SiH2CH3 adsorbed on Si-terminated TaSi2(10-12) precovered with 7.9 CH3O per nm², 1.53 nm² cell
functional: rev-vdW-DF2
remark: the surface itself rearranges; the layer rearranges into a higher form than its reference, and a lower one may exist; an adsorbed state may be short-lived; the layer has a lower arrangement that the search missed; the search may have missed a lower arrangement of the layer; may include a further rebuilding of the surface
net QTAIM charge on the adsorbate: -0.25 e
ΔΦ_ads: 0.05 eV
highest harmonic vibrational frequency of the adsorbate: 3076 cm^-1

hafnium silicate (HfSiO4) (space group I41/amd, tetragonal), nearest-neighbor Al_{Si}–Ti_{Hf} pair, charge -1, Cs symmetry, local vibrational mode: the highest of 2, in a phonon gap
functional: HSE06 at r2SCAN's lattice
remark: its lab check passed, but had no case like this
harm. freq.: 820 cm^-1

the aqueous cleavage of the Si-N bond of Si(NH2)2(OH)-NH2 (a cluster model of silicon nitride) by HO2⁻ (keeping its O-O bond), 3 further explicit waters, etchant at 1 mol/L, associative path
functional: ωB97M-V/SMD//B3LYP-D4
remark: this method missed its lab check
Int3 adduct free energy vs. free reactants (25 °C): 2.0 kJ/mol
G(TS4) − G(separated reactants) for Si-N cleavage at 25 °C: 3.5 kJ/mol
relative Gibbs energy of the post-reaction complex (25 °C, separated reactants as zero): -33.1 kJ/mol

gas-phase formation of Mo(OH)2F4 and HF from Mo(OH)F5 and H2O by protonolysis
functional: ωB97X-D3(BJ)
ΔS‡(298 K, 1 bar) relative to separated reactants on the singlet surface: -172.6 J/(mol K)
zero-point energy of the singlet transition state relative to the separated reactants: 6.9 kJ/mol

gaseous MoO2(NMe2), name: (dimethylamido)dioxomolybdenum
functional: binary-encounter-Bethe (BEB) theory on G0W0 levels//ωB97X-D3(BJ)
remark: not checked against measurements
kiz (Maxwellian, Te = 2 eV): 3.9e-16 m³/s
kiz (Maxwellian, Te = 3 eV): 3.1e-15 m³/s
kiz (Maxwellian, Te = 5 eV): 2e-14 m³/s
kiz (Maxwellian, Te = 10 eV): 1.1e-13 m³/s

gas-phase formation of MoO(OH)3Cl and HCl from MoO(OH)2Cl2 and H2O by protonolysis
functional: CCSD(T)//ωB97X-D3(BJ)
remark: the same calculation in ωB97M-V missed its lab check on activation energies; the saddle lies below the separated products; its basis overbinds saddles with such heavy atoms, so the barrier is probably too low
H(TS) − H(separated reactants) at 298 K on the singlet (S = 0) surface: 10.5 kJ/mol

4H-SiC (space group P63mc), La on C's site, 4H polytype, hexagonal (h) C site, charge +3, La relaxed off the site, no free-carrier scattering, 1e20 defects/cm³
functional: PBEsol (partly with r2SCAN force constants) + T-matrix and Boltzmann transport
remark: the same calculation in r2SCAN missed its lab check on dopants that give free carriers; the defect's scattering is probably a little low; from a small supercell, whose images affect the defect strongly
average phonon-defect scattering rate at 2 THz due to force-constant changes only: 1.2 ns⁻¹
average phonon-defect scattering rate at 3 THz due to force-constant changes only: 9.4 ns⁻¹
average phonon-defect scattering rate at 4 THz due to force-constant changes only: 97 ns⁻¹
average phonon-defect scattering rate at 6 THz due to force-constant changes only: 160 ns⁻¹
average phonon-defect scattering rate at 8 THz due to force-constant changes only: 210 ns⁻¹
average phonon-defect scattering rate at 12 THz due to force-constant changes only: 200 ns⁻¹

rhombohedral Bi2Se3 (space group R-3m), interstitial Al, with the pure elements as reservoirs
functional: r2SCAN+rVV10 with HSE06 band edges
remark: a lower state may be missing; not checked against measurements
formation energy ΔEf with the Fermi level at the center of the bandgap: -1.37 eV
lowest-formation-energy charge state at midgap: 3 e